Within r2SCAN+rVV10, Cu5 cluster adsorbed on clean TaC(100) (lowest-energy non-flat-lying structure) is found to have a shortest Cu-Cu distance within the cluster of 2.36 Å, a shortest distance to a surface C atom of 1.93 Å, a net Bader charge on the cluster of -0.12 e, a net Hirshfeld spin moment on the cluster of 0.0 μB and an adhesion energy against the free cluster frozen in this shape (positive if bound) of 8.37 eV.
Within r2SCAN+rVV10, a cluster of 6 copper atoms on the (100) face of silicon (2×1 reconstruction), with one OH and one H coadsorbed on every dimer and all OH lined up on one side of the row (most stable horizontal arrangement) (remark: an atom lies within the surface; the flat form isn't level) is found to have a shortest Cu-Cu distance within the cluster of 2.26 Å, a shortest distance to a surface H atom of 1.66 Å, a net Bader charge on the cluster of -0.39 e, a net Hirshfeld spin moment on the cluster of 0.0 μB and an adhesion energy against the free cluster frozen in this shape (positive if bound) of 6.59 eV.
Cu_5 on β-Si3N4(10-10) (4.5 NH2 nm⁻² and 4.5 NH nm⁻²) (most stable horizontal arrangement) was studied in r2SCAN+rVV10, where its shortest Cu-Cu distance within the cluster equals 2.31 Å, its shortest distance to a surface N atom equals 1.97 Å, its net Bader charge on the cluster equals -0.12 e, its net Hirshfeld spin moment on the cluster equals 0.8 μB and its adhesion energy against the free cluster frozen in this shape (positive if bound) equals 3.44 eV.
Within r2SCAN+rVV10, cluster of 5 Cu atoms on Ag(111) (most stable horizontal arrangement) is found to have a shortest Cu-Cu distance within the cluster of 2.43 Å, a shortest distance to a surface Ag atom of 2.52 Å, a net Bader charge on the cluster of 0.16 e, a net Hirshfeld spin moment on the cluster of 0.0 μB and an adhesion energy against the free cluster frozen in this shape (positive if bound) of 7.08 eV.
a cluster of 4 Cu atoms on a WSe2 monolayer (most stable horizontal arrangement) was studied in r2SCAN+rVV10, where its shortest Cu-Cu distance within the cluster equals 2.26 Å, its shortest distance to a surface Se atom equals 2.36 Å, its net Bader charge on the cluster equals 0.31 e, its net Hirshfeld spin moment on the cluster equals 0.0 μB and its adhesion energy against the free cluster frozen in this shape (positive if bound) equals 2.17 eV.